Computed values

crystal	space group	method	result
Yb	Im-3m	r²SCAN	wavelength of the reflectance dip 700 nm; dip reflectance 59 %
Zr<sub>3</sub>NiP<sub>2</sub>	Pnma, #62	r²SCAN	interband ε<sub>2</sub> at 0.5 eV 50; interband ε<sub>2</sub> at 0.75 eV 32; interband ε<sub>2</sub> at 1 eV 29; interband ε<sub>2</sub> at 1.25 eV 25; interband ε<sub>2</sub> at 1.5 eV 23; interband ε<sub>2</sub> at 2 eV 18